Computed values

1. rhombohedral Cd4SSe2Te (R3m): BEEF-vdW E_f -0.6 eV/atom
2. Ni3Al2Bi (P-6m2): HSE06 E_f -0.3 eV/atom
3. hexagonal CdCsP (P-6m2): PBEsol E_f -0.3 eV/atom
4. monoclinic Ag2In2Se3Te (C2): PET-OMAD-S+D3(BJ) (machine-learned potential) E_f -0.2 eV/atom